DFT-PBEsol gives monoclinic Ga2Te3 in Cc a largest longitudinal piezoelectric stress coefficient of 0.25 C/m², a largest longitudinal piezoelectric strain coefficient of 4.4 pC/N, a largest longitudinal piezoelectric voltage coefficient of 33.6 mV m/N, a largest piezoelectric shear coefficient of 9.1 pC/N, a hydrostatic piezoelectric coefficient of 4.15 pC/N and a largest coupling of a longitudinal thickness vibration of 0.8 %.